{"compound": "CaAl2O4 (monocalcium aluminate)", "space_group": "Cmcm", "method": "r2SCAN, harmonic", "lowest Γ-point optical phonon frequency (r2SCAN, negative if imaginary) [cm^-1]": 89, "max. phonon frequency at q = 0 (r2SCAN, without NAC) [cm^-1]": 781, "min. cell-doubling phonon freq. (r2SCAN, imaginary as negative) [cm^-1]": 59, "frequency of the leading phonon instability in r²SCAN (negative, 0 if no mode is unstable) [cm^-1]": 0, "upper limit of the r2SCAN phonon spectrum [cm^-1]": 853, "avg. phonon freq. (DFT, r2SCAN) [cm^-1]": 429}
{"compound": "BiTe", "space_group": "P-3m1", "method": "rev-vdW-DF2", "net magnetic moment μ [μB/atom]": 0.00}
{"compound": "Tl4As2S5", "space_group": "Cm", "method": "r2SCAN with independent particles and HSE06's gap, at long wavelengths", "Δn(ω→0) in the IPA": 0.176, "zero-frequency IPA refractive index n(0)": 2.97}
{"compound": "Cu2Se3", "space_group": "Pmma", "method": "r2SCAN", "net magnetic moment μ [μB/atom]": 0.00}